Simulation summary

| formula | space group | functional | result |
|---|---|---|---|
| MgPt2Ga | I4/mmm, no. 139 | r2SCAN | near-Fermi-level density of states (DOS, window half-width ≈ 0.2 eV) 0.200 states/eV per atom; average v_F 11.46 10⁵ m/s; polarization-averaged intraband plasma energy 7.041 eV; in-plane Drude plasma frequency 5.431 eV; Drude plasma frequency for light polarized along c 9.473 eV; ρ_0λ averaged over transport directions 12.08 10⁻¹⁶ Ω m² |
| YRuSi | P4/nmm | LDA | near-Fermi-level density of states (DOS, window half-width ≈ 0.2 eV) 0.681 states/eV per atom |
| Hf2SbS | R3m, no. 160 | HSE12s+SOC | near-Fermi-level density of states (DOS, window half-width ≈ 0.2 eV) 0.526 states/eV per atom; average v_F 5.304 10⁵ m/s |
| PtPdSe4 | C2/m, no. 12 | mTASK | near-Fermi-level density of states (DOS, window half-width ≈ 0.2 eV) 0.260 states/eV per atom |